Computed values

At the PBE level, K4AgAuP2 (Cm) (remark: doubtful: it includes the strain energy of another functional's geometry) shows a total energy with respect to the C2/m configuration with 100% unlike-atom pairs of 0.392 meV/atom.